Within PBEsol, a 4-atom Al cluster on bare RuO2(110) (lowest flat-lying form) (remark: the slab's magnetism may be an artefact) is found to have a shortest Al-Al internuclear distance in the cluster of 2.63 Å, a closest contact with a surface O atom of 1.75 Å, a Bader charge transfer from the cluster to the support (positive when the cluster loses electrons) of 6.30 e, a cluster-projected net spin moment, Hirshfeld scheme of 0.0 μ_B and a cluster–support adhesion energy, E_adh (gas-phase cluster fixed in the adsorbed geometry as reference, positive for binding) of 14.09 eV.